Computed values

| crystal | symmetry | case | functional | result |
|---|---|---|---|---|
| YRh2Sn | P63/mmc | (10-10) surface, 7.7 Å film | r2SCAN meta-GGA | ⟨d$_{NN}$⟩ 2.639 Å; film thickness t from the outermost nuclear positions 6.091 Å; shortest interatomic distance 2.584 Å |
| Na$_{4}$InBr$_{5}$ | - | (100)-oriented slab, t$_{film}$ ≈ 14 Å, surface ∥ parent {310}_cubic, outermost Na → Li | DFT (PBEsol) | ⟨d$_{NN}$⟩ 2.837 Å; thickness d from the bottommost to the topmost atom 12.93 Å; minimum distance d$_{min}$ from a substitution site to any atom in the rest of the slab 2.468 Å |